Computed values

crystal  case  method  remark  ΔE_ads relative to the clean surface (positive = weaker adsorption) [eV]
chemisorbed atomic N on an Ru(0001) surface carrying 1.9 × 10¹⁴ cyclohexa-1,3-diene molecules per cm²  1.59 nm² cell, chd: 1,3-cyclohexadiene  RPBE//rev-vdW-DF2  the same calculation in rev-vdW-DF2 missed its lab check on clean surfaces; the clean surface's cell may differ in width  0.12
H2O2 on Me-amd-precovered Ir(111) (2.5 Me-amd/nm²)  1.61 nm² cell, Me-amd: N,N'-dimethylacetamidinate  RPBE//rev-vdW-DF2  the same calculation in rev-vdW-DF2 missed its lab check on clean surfaces; the clean surface's cell may differ in width; it binds differently on the clean surface  -0.35
CH3OH on the (110) surface of molybdenum precovered with 4.5 N(CH3)2 species per nm²  slab area 1.12 × 10⁻¹⁴ cm² per cell  RPBE//rev-vdW-DF2  the same calculation in rev-vdW-DF2 missed its lab check on clean surfaces; it binds differently on the clean surface  0.49
CH3CH2OH(ads) on Rh(111) (1.9 CH3C5H4/nm² preadsorbed)  slab area 1.57 × 10⁻¹⁴ cm² per cell  optB88-vdW//rev-vdW-DF2  the same calculation in rev-vdW-DF2 missed its lab check on clean surfaces; the clean surface's cell may differ in width; it binds differently on the clean surface  0.08
CH3 adsorbed on Al-terminated θ-CuAl2(001) precovered with 2.2 Me-amd per nm²  1.83 nm² cell, Me-amd: N,N'-dimethylacetamidinate  RPBE//rev-vdW-DF2  the same calculation in rev-vdW-DF2 missed its lab check on clean surfaces; the layer has a lower arrangement that the search missed; the clean surface's cell may differ in width  0.19
SiH2CH3 adsorbed on Ni/Si-terminated NiSi(111) precovered with 1.9 dmap per nm²  1.54 nm² cell, dmap: 1-dimethylamino-2-propoxide  rev-vdW-DF2  this method missed its lab check on clean surfaces; the layer has a lower arrangement that the search missed; the clean surface's cell may differ in width  0.09
SiH3CH3 adsorbed on Si-terminated CoSi2(111) precovered with 4.0 (Cp) per nm²  slab area 1.49 × 10⁻¹⁴ cm² per cell  RPBE//rev-vdW-DF2  the same calculation in rev-vdW-DF2 missed its lab check on clean surfaces; the layer has a lower arrangement that the search missed; the clean surface's cell may differ in width  0.09
ScCp2Cl adsorbed on Al/Sc-terminated Al3Sc(111) precovered with 3.4 CH3CH(CH2)CH3 per nm²  slab area 2.03 × 10⁻¹⁴ cm² per cell  rev-vdW-DF2  this method missed its lab check on clean surfaces; it binds differently on the clean surface  0.88
AlH(CH3) adsorbed on Al-terminated RuAl(100) precovered with 3.1 (Cp) per nm²  slab area 1.61 × 10⁻¹⁴ cm² per cell  r²SCAN+rVV10//rev-vdW-DF2  the same calculation in rev-vdW-DF2 missed its lab check on clean surfaces; the clean surface's cell may differ in width  -0.13
adsorbed MoI4 on tetragonal MoSi2(112) (Si termination, 8.1 Cl/nm² preadsorbed)  slab area 1.24 × 10⁻¹⁴ cm² per cell  r²SCAN+rVV10//rev-vdW-DF2  the same calculation in rev-vdW-DF2 missed its lab check on clean surfaces; the surface itself rearranges; it may split as it lands; an adsorbed state may be short-lived; the layer has a lower arrangement that the search missed; may include a further rebuilding of the surface; it binds differently on the clean surface  2.91
SiH2I2 adsorbate on the Si termination of TiSi2(111) (C54 structure) with an existing chlorine adlayer of 10.3 atoms nm⁻²  slab area 1.36 × 10⁻¹⁴ cm² per cell  r²SCAN+rVV10//rev-vdW-DF2  the same calculation in rev-vdW-DF2 missed its lab check on clean surfaces; the surface itself rearranges; the layer rearranges into a lower form than its reference; a pose with a barely broken bond is lower; an adsorbed state may be short-lived; it may split as it lands; the layer has a lower arrangement that the search missed; may include a further rebuilding of the surface; it binds differently on the clean surface  -0.02
SiHI2 adsorbed on Cl-precovered (9.2 nm⁻²) Si-terminated TaSi2(10-12)  slab area 1.53 × 10⁻¹⁴ cm² per cell  r²SCAN+rVV10//rev-vdW-DF2  the same calculation in rev-vdW-DF2 missed its lab check on clean surfaces; the surface itself rearranges; the layer rearranges into a higher form than its reference, and a lower one may exist; an adsorbed state may be short-lived; the layer has a lower arrangement that the search missed; may include a further rebuilding of the surface; the layer is metastable  1.78